| Compound | Symmetry | System | Theory | Remark | Result |
|---|---|---|---|---|---|
| Cs3RbTe2Cl8Br4 | P-4m2 | - | HSE06 | - | volume 36 A^3/atom |
| In4AgY5 | P4/mmm, tetragonal | - | PET-MAD-S 1.6 (machine-learned potential) | - | C44 40.20 GPa; VRH Poisson's ratio 0.289; isotropic aggregate V_P 3.866 km s⁻¹; S-wave velocity of the polycrystalline material 2.107 km s⁻¹; Debye temperature from elastic constants 235.8 K |
| BeZn2SSe2 | Imm2 | (100) surface, 7.6 Å film | HSE06 | - | calculated electronic band gap 3.4 eV |
| rhombohedral aluminum carbide | - | Cr(Al) (4-fold site), 1 in 36 | PBEsol+DMFT | - | largest persistent d-electron local moment in the paramagnet 2.577 μB; largest instantaneous d-shell moment m_inst 2.936 μB |
| AlGa3In3Sb7 | P1, triclinic | Al(In)^0 (site 1 of 3), 28-atom cell | r2SCAN | - | calculated largest energy gap near the Fermi level 0.401 eV; calculated gap between the highest occupied and lowest unoccupied levels 0.401 eV |
| Bi2Ni4Zr3Sb2 | Fmm2, orthorhombic | V(Zr)^0 (site 1 of 2), 33-atom cell, from the pure elements | PBEsol | - | energy of formation 4.0 eV |
| Co3MnHf2 | R-3m, rhombohedral | - | HSE06 | - | net spin moment 1.0 Bohr magnetons per atom |
| Mo2Nb3 | I4/mmm, tetragonal | Fe(Mo), 1 in 10 | r2SCAN-L | - | DOS within ~0.4 eV of E_F 0.743 states/eV per atom |
| SnRu2Mg2 | P4/mbm, tetragonal | (100) surface plane, 9.9 Å film | HSE06 | doubtful: it includes the strain energy of another functional's geometry | surface energy γ 1.5 J m-2 |
| Ga2NiRh4Y | P4/mmm, tetragonal | Y(Ga)^0 (8-fold site), 32-atom cell | r2SCAN | - | DOS within ~0.4 eV of E_F 0.522 states/eV per atom; spin polarisation near the Fermi level -42.04 %; total spin magnetic moment of the cell 6.369 μB; largest on-site spin moment 0.981 μB |
| Ti4SiBi2 | I4/mcm, tetragonal | - | optB88-vdW | - | DOS within ~0.4 eV of E_F 1.036 states/eV per atom |
| Al8C3N4 | R-3m | - | HLE17 | - | DOS within ~0.4 eV of E_F 0.079 states/eV per atom |